Formula & Space group & Case & Method & Calculated band gap [eV] \\
\hline
Cu₂GaAl₂ & P3m1, trigonal & (11-20) facet, slab thickness = 8.2 Å & PBEsol & 0.00 \\